PET-MAD-S 1.6 (machine-learned potential) run on InGa3ScAlN6 (#146), neutral vacancy on the nitrogen sublattice (next to 3 Ga and 1 In), 24-atom cell, chemical potentials of the pure elements finished: defect formation enthalpy ΔHf = 2.2 eV
LDA run on KBC4N4 (#88), neutral carbon self-interstitial, 40-atom cell, chemical potentials of the pure elements (remark: doubtful: it includes the strain energy of another functional's geometry) finished: defect formation enthalpy ΔHf = 2.2 eV
WC run on GaAl3P3As (Pm), neutral As vacancy, 32-atom cell, from the pure elements (remark: doubtful: it includes the strain energy of another functional's geometry) finished: defect formation enthalpy ΔHf = 3.3 eV
r2SCAN run on Sc2Mn2CSi2 (#139), neutral vacancy on the carbon sublattice, 35-atom cell, chemical potentials of the pure elements (remark: doubtful) finished: defect formation enthalpy ΔHf = -0.6 eV
HSE06+D3(BJ) run on Hf2Zr2TaS10 (#164), neutral vacancy on the sulfur sublattice (site 2 of 5), 45-atom cell, chemical potentials of the pure elements (remark: doubtful: it includes the strain energy of another functional's geometry) finished: defect formation enthalpy ΔHf = 2.8 eV
OFR2 run on YRu2Ga2B (P4/mmm), neutral Ru-on-Ga antisite, 24-atom cell, from the pure elements (remark: doubtful: it includes the strain energy of another functional's geometry) finished: defect formation enthalpy ΔHf = 2.2 eV
r2SCAN run on Mg2Au2Ag (#127), neutral magnesium antisite on the silver site, 30-atom cell, chemical potentials of the pure elements finished: defect formation enthalpy ΔHf = -0.7 eV
r2SCAN run on cubic TlMnCl3, neutral vacancy on the thallium sublattice, 30-atom cell, chemical potentials of the pure elements finished: defect formation enthalpy ΔHf = 2.8 eV
rev-vdW-DF2 run on ordered Hf0.5Zr0.5Se1.5Te0.5 (#164), neutral vacancy on the zirconium sublattice, 36-atom cell, chemical potentials of the pure elements (remark: doubtful: it includes the strain energy of another functional's geometry) finished: defect formation enthalpy ΔHf = 5.0 eV
SevenNet-l3i5 (machine-learned potential) run on Ba2CuZnO4 (P4/mmm), neutral O vacancy (5-fold site), 32-atom cell, from the pure elements finished: defect formation enthalpy ΔHf = 3.8 eV
PET-OMat-S (machine-learned potential) run on ordered Cd0.5Zn0.5Se (#5), neutral vacancy on the zinc sublattice (site 1 of 3), 36-atom cell, chemical potentials of the pure elements finished: defect formation enthalpy ΔHf = 3.0 eV
r2SCAN+SOC run on TiNbRu6 (P4/mmm), neutral Ti-on-Ru antisite (next to 8 Ru and 4 Ti), 32-atom cell, from the pure elements (remark: doubtful: it includes the strain energy of another functional's geometry) finished: defect formation enthalpy ΔHf = -0.7 eV
r2SCAN run on Cs2BaThS4 (#10), neutral vacancy on the cesium sublattice (site 1 of 2), 32-atom cell, chemical potentials of the pure elements finished: defect formation enthalpy ΔHf = 3.4 eV
r2SCAN+SOC run on La2Au3Cu (Pmm2), neutral Cu-on-Au antisite (next to 3 Au), 24-atom cell, from the pure elements (remark: doubtful: it includes the strain energy of another functional's geometry) finished: defect formation enthalpy ΔHf = 1.0 eV
PBEsol run on ordered Ga2.5Al0.5NP2 (#8), neutral vacancy on the nitrogen sublattice (site 1 of 2), 36-atom cell, chemical potentials of the pure elements finished: defect formation enthalpy ΔHf = 2.0 eV
r2SCAN+SOC run on LaNb2Al4 (#139), neutral vacancy on the lanthanum sublattice, 28-atom cell, chemical potentials of the pure elements finished: defect formation enthalpy ΔHf = 3.0 eV
SevenNet-l3i5 (machine-learned potential) run on Zr6AlO (#148), neutral vacancy on the aluminum sublattice, 32-atom cell, chemical potentials of the pure elements finished: defect formation enthalpy ΔHf = 2.4 eV
HSE06 run on beta-UCdO4, neutral vacancy on the oxygen sublattice (3-fold site), 24-atom cell, chemical potentials of the pure elements (remark: doubtful: it includes the strain energy of another functional's geometry) finished: defect formation enthalpy ΔHf = 3.5 eV
HSE06 run on YCuSi (#194), neutral vacancy on the yttrium sublattice, 24-atom cell, chemical potentials of the pure elements (remark: doubtful: it includes the strain energy of another functional's geometry) finished: defect formation enthalpy ΔHf = 4.9 eV
MACE-MPA-0 (machine-learned potential) run on Y3O (#182), neutral vacancy on the yttrium sublattice, Y-rich case, periodic cell with 24 atoms finished: defect formation enthalpy ΔHf = 1.7 eV
LDA run on CaLa2CSn (#123), neutral nitrogen interstitial defect, 30-atom cell, chemical potentials of the pure elements (remark: doubtful: it includes the strain energy of another functional's geometry) finished: defect formation enthalpy ΔHf = -1.1 eV
r2SCAN run on In4Al3Sb7 (Imm2), neutral In vacancy (site 1 of 2), 28-atom cell, from the pure elements (remark: doubtful) finished: defect formation enthalpy ΔHf = 3.0 eV
HSE06 run on NbPt6In (#123), neutral vacancy on the indium sublattice, 32-atom cell, chemical potentials of the pure elements (remark: doubtful: it includes the strain energy of another functional's geometry) finished: defect formation enthalpy ΔHf = 2.9 eV
HSE06 run on Tl2Fe3S4 (#12), neutral vacancy on the iron sublattice (site 1 of 2), 36-atom cell, chemical potentials of the pure elements (remark: doubtful: it includes the strain energy of another functional's geometry) finished: defect formation enthalpy ΔHf = -20.5 eV
r2SCAN+SOC run on Pt2Cu3 (Pm), neutral Pt-on-Cu antisite (site 1 of 6), 30-atom cell, Cu-rich (remark: doubtful: it includes the strain energy of another functional's geometry) finished: defect formation enthalpy ΔHf = 0.2 eV
PET-OMat-S (machine-learned potential) run on NbRhPtPd (#119), neutral niobium antisite on the palladium site, 32-atom cell, chemical potentials of the pure elements finished: defect formation enthalpy ΔHf = -0.1 eV
MACE-MPA-0 (machine-learned potential) run on Sc3Pd2In3 (#189), neutral indium antisite on the scandium site, 24-atom cell, chemical potentials of the pure elements finished: defect formation enthalpy ΔHf = 1.2 eV
LDA run on La5AlSe8 (#82), neutral vacancy on the selenium sublattice (site 2 of 2), 28-atom cell, chemical potentials of the pure elements (remark: doubtful: it includes the strain energy of another functional's geometry) finished: defect formation enthalpy ΔHf = 3.8 eV
r2SCAN run on InGa5AlAs7 (#160), neutral vacancy on the arsenic sublattice (site 1 of 7), 42-atom cell, chemical potentials of the pure elements (remark: doubtful: the cells may differ in a second way, such as a distortion that only some of them made, so their differences needn't come from the stated change) finished: defect formation enthalpy ΔHf = 3.7 eV
r2SCAN+D3(BJ) run on Hg2AsCl2 (C2/m), neutral As vacancy (site 2 of 2), 40-atom cell, from the pure elements (remark: doubtful: it includes the strain energy of another functional's geometry) finished: defect formation enthalpy ΔHf = 2.1 eV
PBEsol run on ordered Zr0.5Ti0.5N (#141), neutral zirconium antisite on the titanium site, 32-atom cell, chemical potentials of the pure elements finished: defect formation enthalpy ΔHf = -0.1 eV
HSE06 run on Ca2GaAl2 (#12), neutral vacancy on the calcium sublattice (15-fold site), 30-atom cell, chemical potentials of the pure elements (remark: doubtful: it includes the strain energy of another functional's geometry) finished: defect formation enthalpy ΔHf = 2.5 eV